Ga2CuLa (No. 166) / LDA (remark: doubtful: it includes the strain energy of another functional's geometry) / E_form: -0.48 eV/atom
V6B3C (No. 38) / r2SCAN / E_form: -0.75 eV/atom
SnCo4Si7 (No. 215) / r2SCAN-L / E_form: -0.22 eV/atom
TaTiSi2 (No. 10) / PBEsol / E_form: -0.27 eV/atom
Rh3P3I5F (No. 157) / PET-MAD-S 1.6+D3(BJ) (machine-learned potential) / E_form: -0.64 eV/atom
Mg2AgInS4 (I-42m) / r2SCAN / E_form: -1.13 eV/atom
PbSnNi6 (No. 65) / TM / E_form: -0.07 eV/atom
Au3SF2 (Immm) / vdW-DF3-opt1 / E_form: -0.40 eV/atom
SrBaPCl (P3m1) / LDA / E_form: -1.71 eV/atom
Al8La3Ca (No. 156) / PET-MAD-S 1.6 (machine-learned potential) / E_form: -0.48 eV/atom
Cu2RhTi (No. 123) / r2SCAN / E_form: -0.32 eV/atom
Sn8Cu2PdIn (No. 139) / optB86b-vdW (remark: doubtful: it includes the strain energy of another functional's geometry) / E_form: -0.05 eV/atom
YCuGe (P63mc) / r2SCAN (remark: doubtful) / E_form: -0.78 eV/atom
half-Heusler IrTiAs / r2SCAN / E_form: -0.99 eV/atom
BaSrNb2O6 (Fm-3m) / MACE-MPA-0 (machine-learned potential) / E_form: -2.91 eV/atom
WHf2B2 (No. 127) / BEEF-vdW / E_form: -0.58 eV/atom